Computed values

MACE-MPA-0 (machine-learned potential) run on AuInPdZr (F-43m), +1% biaxial strain in the (111) plane finished: strain energy = 2.341 meV/atom, mean biaxial stress (tension positive) = 1.972 GPa
optB88-vdW run on BiInSe2 (R3m), +0.5% uniaxial strain along [1-100] (remark: doubtful: the k-points may have missed a band edge, or a crossing of bands) finished: calculated band-gap energy = 0.53 eV
PBEsol run on CoPd4Zn (P4/mmm), at 12 GPa finished: atomic volume = 12.9 Å3/atom
PET-OMat-S (machine-learned potential) run on CeIr2P2 (I4/mmm) (remark: without LO-TO splitting) finished: highest Γ-point phonon frequency = 423 cm⁻¹
PET-OMat-S (machine-learned potential) run on Sc2Co4SnGe (P4/nmm), on the lattice of Sc2Ir4SnGe finished: bulk elastic modulus = 70 GPa
RPA@r²SCAN run on O6PbSc2Zr (R32) finished: E_f = -3.05 eV/atom
rMGGAC run on Ag5Cu3 (P2/m) (remark: doubtful: the run may have ended in a false, metastable or unconverged electronic or spin state) finished: electronic density of states near the Fermi level (within about 0.2 eV) = 0.303 states/eV per atom
HSE06 run on CdPb2SSe2 (I4mm), -0.8% biaxial strain in the (001) plane finished: calculated smallest direct gap = 1.304 eV